Computed values

crystal	space group	method	remark	heat of formation [eV atom⁻¹]	observed
Pd2Si	Fm-3m	PBEsol	-	-0.66	Pd2Si (P-62m): formation enthalpy = -240 kJ/mol, or -0.828 eV/atom (298 K)
Pb2NbSnO6	I4mm	SevenNet-0 (machine-learned potential)	doubtful: it relaxed to a cell whose proportions differ from the given one's by over 8%	-1.70	-
ordered Hf$_{0.25}$Zr$_{0.75}$O$_{2}$	No. 71	PBEsol	doubtful: it includes the strain energy of another functional's geometry	-3.50	-
InGa$_{3}$Al$_{2}$N$_{6}$ (indium gallium aluminum nitride)	No. 8	SCAN	doubtful: it includes the strain energy of another functional's geometry	-0.87	-
WMo2SnSe8	P-6m2	PBE+D3(BJ)	-	-0.44	-
VSiC2	P3m1	PBE	-	-0.03	-
cubic perovskite NdAlO3	Pm-3m	PBE	-	-3.19	NdAlO3 (perovskite, R-3c): formation enthalpy = -1794.1 kJ/mol (298 K)
ordered CdSe$_{0.4}$Te$_{0.6}$	No. 8	WC	doubtful: it includes the strain energy of another functional's geometry	-0.40	-
SnTe (tin telluride)	No. 63	PET-OMat-S (machine-learned potential)	doubtful: it includes the strain energy of another functional's geometry	-0.26	SnTe (Fm-3m): formation enthalpy = -61.3 kJ/mol (298 K)
δ-Ni2Al3	P-3m1	vdW-DF-cx	doubtful: it includes the strain energy of another functional's geometry	-0.60	formation enthalpy = -282.6 kJ/mol (δ)
GdPt$_{2}$Al$_{3}$ intermetallic	No. 191	PBE+U	-	-1.01	-
C$_{2}$CoNiO$_{6}$	No. 148	PBE	doubtful: it includes the strain energy of another functional's geometry	-1.08	-